r2SCAN+rVV10//rev-vdW-DF2 gives the reaction CH3CO* → CH2CO* + H* on Mo(110) (remark: the same calculation in rev-vdW-DF2 missed its lab check) a transition-state energy relative to the adsorbed reactant of 0.43 eV.
r2SCAN meta-GGA gives interstitial hydrogen at the coincidence boundary between RuAl(110) and the N-terminated TiN(111) surface (1.64 nm² of interface per solute atom, surface cell ratio 13:21, relative rotation 11.3°, residual TiN strain 1.7% / -1.2%) (remark: not checked against measurements; an idealized interface, with no sites tried inside the TiN; the host has moments that may be an artifact) an E_seg^FS, interstitial solute from bulk RuAl to the RuAl fracture surface (negative = bound) of -1.11 eV.
rev-vdW-DF2//r2SCAN+rVV10 predicts that the reaction O-H* + O-Sn(NMe2)3* → (O)2Sn(NMe2)2* + HNMe2 (later ligand exchange; following O-H* + Sn(NMe2)4 → O-Sn(NMe2)3* + HNMe2; the grafted Sn is bonded to one O of the surface) on bixbyite In2O3(111) with a bridging hydroxyl coverage of 3.4 OH/nm² (in-plane supercell area 1.78 nm²) (remark: not checked against measurements) has an overall reaction energy to separated products, best site found of 1.94 eV and a reaction energy to the adsorbed products, before desorption of 0.82 eV.
transition-state theory on HSE06-D3(BJ)//r2SCAN+rVV10 predicts that tricarbonyl(trimethylenemethane)ruthenium adsorbed on a full inhibitor layer of trimethoxy(phenyl)silane (bound by SiPh(OMe)3 + H* → SiC8H11O2* + CH4O; 2.1 per nm²) on amorphous SiO2 with 4.1 OH per nm² (1.45 nm² cell) (remark: not checked against measurements; one patch of a glass that a learned potential made; the slab has a lower form; with estimated vibrations) has an Arrhenius E_des for intact molecular desorption at 250 °C of 0.58 eV, a common logarithm of k_des in s⁻¹ for the molecularly adsorbed species leaving intact at 150 °C of 10.7, a common logarithm of k_des in s⁻¹ for the molecularly adsorbed species leaving intact at 250 °C of 12.0 and a common logarithm of k_des in s⁻¹ for the molecularly adsorbed species leaving intact at 350 °C of 12.9.
DD-PBE0 on HSE06 geometries gives substitutional titanium on the silicon site paired with a nitrogen vacancy (TiSi–VN) in beta-silicon nitride (charge -2, spin 1/2, on the N site with 3 Si at a mean 1.74 Å, about Cs symmetry, nucleus: Si with 4 N at 1.67 to 1.75 Å, 3.02 Å from the atom with the most spin) a Voronoi atomic spin population ρ of 0.025 electrons.
LAK on r2SCAN geometries predicts that a Zn atom (with a share of the trapped electrons; neighbours O at 1.95, 1.95 and 2.04 Å; nearest metal Zn at 2.51 Å; 1.44 Å from the defect) at an O vacancy (charge 0; the missing O was bonded to 1 In, 1 Ga and 2 Zn; nearest metals Zn at 1.4 Å, Zn at 1.7 Å, In at 2.3 Å, Ga at 2.7 Å and Ga at 3.1 Å) in amorphous InGaZnO4 (cooled at 3 K/ps) (remark: such values missed their lab check; a learned potential made the glass; includes a lasting rearrangement of the glass) has a ⁶⁷Zn quadrupole coupling C_Q (eQV_zz/h) of 18.2 MHz and an electric field gradient asymmetry parameter of 0.60.
BEEF-vdW on rescaled rev-vdW-DF2 geometries predicts that outward diffusion of O at the Ru/Si-terminated CsCl-type RuSi(110) surface (1.4 O atoms/nm², from its most stable site 2.15 to 4.3 Å deep to that up to 2.15 Å deep) (remark: not checked against measurements) has an effective barrier for the overall process, ZPE not included of 0.38 eV.
PBE0-D3(BJ)//ωB97X-D3(BJ) predicts that the IrO2⁻ + H dissociation channel of electron attachment to an isolated IrO2H molecule (remark: not checked against measurements) has a 0 K thermochemical limit for the reaction of -0.04 eV.
ωB97M-V//ωB97X-D3(BJ) gives the GeCl4···N2H4 precursor complex on the gas-phase protolysis pathway to GeCl3NHNH2 + HCl (2S+1 = 1) (remark: not checked against measurements) a ΔH_298 with respect to the isolated reactants of -36.4 kJ mol⁻¹.
r2SCAN+rVV10 predicts that the Si adatom on single-layer 1T-HfS2 (remark: not checked against measurements; may depend on the cell and k-mesh) has an adsorption energy referenced to the isolated gas-phase atom (negative if bound) of -2.319 eV.
transition-state theory on rev-vdW-DF2//r2SCAN+rVV10 gives the reaction [C7H5O]* + HfCp(NMe2)3 → NMe2* + [C7H5O]Hf(C5H5)(NMe2)2* (HfCp(NMe2)3 = (cyclopentadienyl)tris(dimethylamido)hafnium) at a full inhibitor layer of benzaldehyde (bound by benzaldehyde → C7H5O* + ½ H2; 2.5 per nm²), less one molecule per cell, on clean Ru(0001) (cell footprint 1.57 nm², gas pressure set to 10 Pa) (remark: not checked against measurements; an unconfirmed saddle; with estimated vibrations) a log10 k_fwd (k_fwd in s⁻¹, adsorbed reactant) at 250 °C of -3.6.
r2SCAN+rVV10 predicts that the HfO2 (010) surface (polar orthorhombic phase, space group Pca2_1, No. 29) (polar axis c, with water at a chemical potential of -1.5 eV from a free molecule's energy at 0 K, lowest termination found) (remark: not checked against measurements) has a water coverage of 7.6 H2O per nm².
r2SCAN + Landauer transport gives C at the asymmetric 52.2° grain boundary (3 -4 0)/(2 -11 10) (Σ75) in fcc Cu (lowest arrangement found, 4.17 solute atoms per nm²) (remark: this method missed its lab check on pure metals' clean boundaries; the solute changed the boundary's structure; a lower structure may exist) a solute contribution to the specific grain boundary resistance of 0.275 fΩ m², a resistance–area product (RA) of 0.470 fΩ m², a mean probability of electron backscattering at the interface of 35.5 % and an area-normalised Landauer conductance, G/A of 0.7538 ×10¹⁵ S/m².
HSE06 hybrid DFT gives oxygen vacancy in TaN(001)/a-Al2O3/TaN(001) stack with 4.8 extra O atoms per nm² (interface 1, a-Al2O3 side, 5.9 Å from the electrode's surface plane, site bonded to 3 Al, 8.0×10¹³ /cm²) (remark: one site in one model; includes a wider rearrangement of the stack; not checked against measurements) an E_f at the electrode's E_F (O2 molecule reference) of 6.53 eV, a scavenging energy for moving this site's O to an interstitial site inside the electrode (negative = favourable) of 6.05 eV and a reaction energy for moving this site's oxygen atom to the nearer interface (negative = exothermic) of 4.16 eV.
transition-state theory on HSE06-D3(BJ)//r2SCAN+rVV10 gives the etch step Cl2(g) → Cl (on a further Si) + Cl (on the site's own Si and its neighbour Si), with the surface's Si-Si (the named bond) parted (the first reaction of Cl2 near the Si-Si dimer bond of (*Si)2(*SiH)SiCl) on Si(100)-(2×1) surface with every surface dimer terminated by one H per atom (1.18 nm² slab cell) (remark: r2SCAN+rVV10 missed its lab check on barriers; another bond may react more easily) a log10 of the rate of passing over the activation barrier in s⁻¹ per available site, gas reactant at 1 Torr, 25 °C of -2.8, a log10 of the rate of passing over the activation barrier in s⁻¹ per available site, gas reactant at 1 Torr, 250 °C of -0.4, a log10 of the rate of passing over the activation barrier in s⁻¹ per available site, gas reactant at 1 Torr, 600 °C of 1.0, a log10 of the unimolecular rate constant in s⁻¹ at 25 °C, adsorbed state to transition state of 2.5, a log10 of the unimolecular rate constant in s⁻¹ at 250 °C, adsorbed state to transition state of 6.7 and a log10 of the unimolecular rate constant in s⁻¹ at 600 °C, adsorbed state to transition state of 8.9.
r2SCAN-D4//ωB97X-D3(BJ) predicts that the gas-phase dissociation TiCl2(OMe)2 → TiCl(OMe)2 + Cl (remark: not checked against measurements) has a bond dissociation energy at 0 K of 4.42 eV.